Simulation summary

Cr1 S6 Sc1 Y2 (#14) was studied in DFT (r2SCAN), where its distance between the nearest chromium and sulfur atoms equals 2.41 Å, its distance between the nearest scandium and sulfur atoms equals 2.54 Å and its distance between the nearest yttrium and sulfur atoms equals 2.71 Å.